DFT-PBEsol predicts that Mo at the (20-21)[1-210] symmetric tilt grain boundary of hcp Ru (area per solute atom of 0.72 nm²) (remark: the same calculation in r2SCAN missed its lab check) has a minimum segregation energy over all sites, relative to a substitutional site in bulk Ru (negative if bound) of -0.22 eV.